[DFT-r2SCAN] Ca2ScZrAs4 (P2/m, No. 10): interband ε2 at 0.5 eV = 15, interband ε2 at 0.75 eV = 17, interband ε2 at 1 eV = 10, interband ε2 at 1.25 eV = 14, interband ε2 at 1.5 eV = 12, interband ε2 at 2 eV = 11
[DFT-r2SCAN] ScRh2Ge2 (I4/mmm, No. 139): interband ε2 at 0.5 eV = 47, interband ε2 at 0.75 eV = 33, interband ε2 at 1 eV = 29, interband ε2 at 1.25 eV = 24, interband ε2 at 1.5 eV = 20, interband ε2 at 2 eV = 18
[DFT-r2SCAN] MgZrZnAl (Pmmm): interband ε2 at 3 eV = 13, interband ε2 at 5 eV = 11
[DFT-r2SCAN] Ca2Cu3Ga (P63/mmc, No. 194): interband ε2 at 0.5 eV = 91, interband ε2 at 0.75 eV = 88, interband ε2 at 1 eV = 42, interband ε2 at 1.25 eV = 23, interband ε2 at 1.5 eV = 14, interband ε2 at 2 eV = 18
[DFT-r2SCAN] MgPd3B (C2, No. 5): interband ε2 at 3 eV = 12, interband ε2 at 5 eV = 5.4
[DFT-r2SCAN] LaPd3S4 (Pm-3n): interband ε2 at 0.5 eV = 22, interband ε2 at 0.75 eV = 6.3, interband ε2 at 1 eV = 4.9, interband ε2 at 1.25 eV = 5.4, interband ε2 at 1.5 eV = 7.0, interband ε2 at 2 eV = 13
[DFT-r2SCAN] Zr2Rh (Cmcm, No. 63): interband ε2 at 3 eV = 15, interband ε2 at 5 eV = 11
[DFT-r2SCAN] Mg3Au5 (P4/mmm, No. 123): interband ε2 at 0.5 eV = 68, interband ε2 at 0.75 eV = 43, interband ε2 at 1 eV = 37, interband ε2 at 1.25 eV = 27, interband ε2 at 1.5 eV = 20, interband ε2 at 2 eV = 8.9
[DFT-r2SCAN] ordered IrGe0.5Si0.5 (P21/m, No. 11): interband ε2 at 0.5 eV = 25, interband ε2 at 0.75 eV = 13, interband ε2 at 1 eV = 11, interband ε2 at 1.25 eV = 9.2, interband ε2 at 1.5 eV = 9.3, interband ε2 at 2 eV = 9.5
[DFT-r2SCAN] Hf2PtAl2 (P4/mbm, No. 127): interband ε2 at 3 eV = 14, interband ε2 at 5 eV = 9.4
[DFT-r2SCAN] Li2MgIr (P-43m, No. 215): interband ε2 at 3 eV = 8.8, interband ε2 at 5 eV = 2.3
[DFT-r2SCAN] Hf2MnIr (Fm-3m, No. 225): interband ε2 at 3 eV = 24, interband ε2 at 5 eV = 8.7
[DFT-r2SCAN] PdTeS (C2/m): interband ε2 at 3 eV = 8.1, interband ε2 at 5 eV = 5.1
[DFT-r2SCAN] Mg2Rh5ZnP2 (P4/mbm, No. 127): interband ε2 at 0.5 eV = 52, interband ε2 at 0.75 eV = 44, interband ε2 at 1 eV = 35, interband ε2 at 1.25 eV = 33, interband ε2 at 1.5 eV = 23, interband ε2 at 2 eV = 15
[DFT-r2SCAN] MgTiRh (P4/nmm): interband ε2 at 0.5 eV = 46, interband ε2 at 0.75 eV = 44, interband ε2 at 1 eV = 37, interband ε2 at 1.25 eV = 31, interband ε2 at 1.5 eV = 33, interband ε2 at 2 eV = 31
[DFT-r2SCAN] Mg4Ir2Au (I4/mmm, No. 139): interband ε2 at 3 eV = 14, interband ε2 at 5 eV = 4.2
[r²SCAN+rVV10] La2PtP (R-3m): interband ε2 at 0.5 eV = 21, interband ε2 at 0.75 eV = 10, interband ε2 at 1 eV = 6.5, interband ε2 at 1.25 eV = 5.7, interband ε2 at 1.5 eV = 2.3, interband ε2 at 2 eV = 7.7
[DFT-r2SCAN] YMg4Ga2 (P42/mnm, No. 136): interband ε2 at 0.5 eV = 71, interband ε2 at 0.75 eV = 47, interband ε2 at 1 eV = 34, interband ε2 at 1.25 eV = 29, interband ε2 at 1.5 eV = 32, interband ε2 at 2 eV = 23
[DFT-r2SCAN] BaAu2ZnIn (I-4m2): interband ε2 at 0.5 eV = 47, interband ε2 at 0.75 eV = 27, interband ε2 at 1 eV = 25, interband ε2 at 1.25 eV = 30, interband ε2 at 1.5 eV = 24, interband ε2 at 2 eV = 17
[DFT-r2SCAN] Rh2CuZn (P4/mmm): interband ε2 at 0.5 eV = 87, interband ε2 at 0.75 eV = 51, interband ε2 at 1 eV = 28, interband ε2 at 1.25 eV = 22, interband ε2 at 1.5 eV = 19, interband ε2 at 2 eV = 14
[DFT-r2SCAN] MgIn4SnS8 (R3m): interband ε2 at 3 eV = 4.1, interband ε2 at 5 eV = 9.0
[DFT-r2SCAN] CaNiSi2 (R-3m, No. 166): interband ε2 at 3 eV = 9.2, interband ε2 at 5 eV = 9.9
[DFT-r2SCAN] Zr4NS5 (C2/m, No. 12): interband ε2 at 3 eV = 6.6, interband ε2 at 5 eV = 6.6
[DFT-r2SCAN] Hf3Pt4Zn2 (C2/m, No. 12): interband ε2 at 3 eV = 11, interband ε2 at 5 eV = 13
[DFT-r2SCAN] CaMgPb (Pnma, No. 62): interband ε2 at 0.5 eV = 1.5, interband ε2 at 0.75 eV = 2.0, interband ε2 at 1 eV = 2.9, interband ε2 at 1.25 eV = 7.9, interband ε2 at 1.5 eV = 17, interband ε2 at 2 eV = 32
[DFT-r2SCAN] LuPd2Si (Pnma): interband ε2 at 0.5 eV = 44, interband ε2 at 0.75 eV = 35, interband ε2 at 1 eV = 27, interband ε2 at 1.25 eV = 27, interband ε2 at 1.5 eV = 26, interband ε2 at 2 eV = 22
[DFT-r2SCAN] NaHg5 (Cmmm, No. 65): interband ε2 at 3 eV = 13, interband ε2 at 5 eV = 1.8
[DFT-r2SCAN] Hf2TiNi2 (P4/mbm, No. 127): interband ε2 at 3 eV = 12, interband ε2 at 5 eV = 9.0
[DFT-r2SCAN] Ba2PdPt4As3 (P-4m2): interband ε2 at 3 eV = 8.8, interband ε2 at 5 eV = 7.1
[r²SCAN+rVV10] BaPtBiSb (Cmcm, No. 63): interband ε2 at 3 eV = 10, interband ε2 at 5 eV = 7.0
[DFT-r2SCAN] Sr3Zn2Sn3 (Cmcm, No. 63): interband ε2 at 0.5 eV = 7.3, interband ε2 at 0.75 eV = 13, interband ε2 at 1 eV = 19, interband ε2 at 1.25 eV = 18, interband ε2 at 1.5 eV = 22, interband ε2 at 2 eV = 24
[DFT-r2SCAN] ZrNb4Mo5 (P4/mmm): interband ε2 at 0.5 eV = 87, interband ε2 at 0.75 eV = 44, interband ε2 at 1 eV = 33, interband ε2 at 1.25 eV = 30, interband ε2 at 1.5 eV = 22, interband ε2 at 2 eV = 20